First-principles data

Cu$_2$CdSiSe$_3$S (space group Cm), vanadium substitutional on Cu, growth conditions most conducive to defect formation / r²SCAN with HSE06 band edges / formation energy with Fermi level in mid gap: 2.06 eV
Mg$_5$CdS$_6$ (space group C2/m), small electron polaron / r2SCAN (remark: no self-trapped carrier was found) / trapping energy: 0.00 eV
Y$_5$Cu$_3$ (space group P4/mmm), (100) slab, outermost layer Y$_2$Cu$_2$, subsurface Y$_3$Cu and, on the other side, outermost layer Y$_3$Cu, subsurface Y$_2$Cu$_2$ / r2SCAN / mean surface energy: 1.34 J/m² / mean tensile surface stress averaged over directions: 0.7 N/m
LaIr3 (space group R-3m), (10-11) surface, ending in half a plane of La over Ir / r2SCAN / outer atoms move out from slab middle (La): -0.30 Å
MgHgCd$_2$Se$_4$ (space group I$\bar{4}$2m), (001) slab, outermost layer half a layer of Cd, subsurface 2 Se, from the bulk band edges / HSE06 / ionization energy: 6.01 eV
rucklidgeite (PbBi$_2$Te$_4$) (space group R$\bar{3}$m), (0001) slab, outermost layer Te, subsurface Bi, from the bulk band edges / r²SCAN+rVV10 / electron affinity: 4.35 eV
HfZrO4 (space group Pc), Ga on Hf's site next to Y on Hf's site, an ordered alloy / r2SCAN (remark: the host may rearrange around Ga_Hf–Y_Hf(+1); the host may rearrange around Ga_Hf–Y_Hf(0)) / transition level above valence band (+1/0): 0.24 eV
neodymium phosphate (space group P2$_1$/c), neutral P vacancy, at the P-rich extreme / r2SCAN / defect formation energy: 12.84 eV
zinc-blende boron nitride, Au$_\text{i}$ diffusion, charge state -1 / r2SCAN (remark: this method missed its lab check) / migration barrier (in all three dimensions): 5.45 eV
CuHg2AlSe4 (space group I-4), interstitial H, in the growth that favours it most / r²SCAN+rVV10 with HSE06 band edges / formation energy with Fermi level at valence band top (charge +1): 0.78 eV / formation energy with Fermi level at valence band top (charge 0): 1.65 eV / formation energy with Fermi level at valence band top (charge -1): 3.09 eV
(Gd$_{0.625}$La$_{0.375}$)$_2$Sn$_2$O$_7$ (space group Fd$\bar{3}$m), random substitutional alloy / HSE06 / calculated band gap: 4.47 eV
V$_2$CSe$_2$ (space group P$\bar{3}$m1) / r²SCAN+rVV10 / layer thickness between outermost nuclei: 5.53 Å / layer strain when freed: 0.0 % / layer spacing in the crystal: 8.85 Å / shortest contact between layers: 3.77 Å